First-principles data

TiTaN (space group P3m1)
functional: PBEsol
calculated bandgap energy: 0.00 eV